{"compound": "rhombohedral GaAl6P7", "space_group": "R3m", "method": "DFT-r2SCAN", "ρ_calc [g/cm3]": 2.592, "average nearest-neighbor distance [Å]": 2.370, "lattice parameter along the a axis [Å]": 3.872, "lattice constant c [Å]": 66.37, "average nearest-neighbor distance at the 4-coordinate P site [Å]": 2.371}
{"compound": "tetragonal TiPd3", "space_group": "I4/mmm", "method": "DFT-r2SCAN", "ρ_calc [g/cm3]": 10.27, "average nearest-neighbor distance [Å]": 2.757, "lattice parameter along the a axis [Å]": 3.906, "lattice constant c [Å]": 7.783, "average nearest-neighbor distance at the 12-coordinate Ti site [Å]": 2.758}
{"compound": "triclinic GaAl4PN4", "space_group": "P1", "method": "DFT-r2SCAN", "ρ_calc [g/cm3]": 3.618, "average nearest-neighbor distance [Å]": 1.949, "lattice parameter along the a axis [Å]": 4.632, "length of lattice vector b [Å]": 5.602, "lattice constant c [Å]": 5.621, "mean P–neighbor distance (4 nearest neighbors) [Å]": 2.261}
{"compound": "tetragonal ZnBe4SSe4", "space_group": "I-4m2", "method": "DFT-HSE06", "ρ_calc [g/cm3]": 4.243, "average nearest-neighbor distance [Å]": 2.227, "lattice parameter along the a axis [Å]": 3.663, "lattice constant c [Å]": 26.21, "average nearest-neighbor distance at the 4-coordinate Zn site [Å]": 2.417}
{"compound": "tetragonal MoRu2Cu", "space_group": "P4/mmm", "method": "DFT-r2SCAN", "ρ_calc [g/cm3]": 10.99, "average nearest-neighbor distance [Å]": 2.598, "lattice parameter along the a axis [Å]": 3.108, "lattice constant c [Å]": 5.656, "average nearest-neighbor distance at the 12-coordinate Ru site [Å]": 2.732}
{"compound": "tetragonal Ba2SrMgO", "space_group": "P4/mmm", "method": "DFT-r2SCAN", "ρ_calc [g/cm3]": 4.001, "average nearest-neighbor distance [Å]": 2.934, "lattice parameter along the a axis [Å]": 5.710, "lattice constant c [Å]": 5.125, "mean Ba–neighbor distance (2 nearest neighbors) [Å]": 2.855, "mean Sr–neighbor distance (2 nearest neighbors) [Å]": 2.562}
{"compound": "orthorhombic WV2Si6", "space_group": "C222", "method": "DFT-r2SCAN", "ρ_calc [g/cm3]": 6.535, "average nearest-neighbor distance [Å]": 2.475, "lattice parameter along the a axis [Å]": 4.582, "length of lattice vector b [Å]": 7.910, "lattice constant c [Å]": 6.369, "average nearest-neighbor distance at the 10-coordinate V site [Å]": 2.582}
{"compound": "monoclinic Na2PbGeTeSe3", "space_group": "Cm", "method": "DFT-r2SCAN", "ρ_calc [g/cm3]": 5.292, "average nearest-neighbor distance [Å]": 2.648, "lattice parameter along the a axis [Å]": 7.644, "length of lattice vector b [Å]": 10.30, "lattice constant c [Å]": 6.501, "conventional unit cell angle β [°]": 122.1}